Calculated properties

Q: What does r2SCAN+rVV10 give for an F atom (bonded to Al of the surface) of reacted XeF2 (split into Xe (with no bond to the surface) and 2 × F (on Al)) on amorphous Al2O3 with 7.2 F per nm² (coverage 0.90 per nm²) (remark: one small patch, and a learned potential made the glass; the surface is metastable, as it has a lower form; other products may be lower)?
A: The bond length between adsorbate F and surface Al is 1.65 Å and the height h above the top non-H atom of the adsorbate-free slab is 0.3 Å.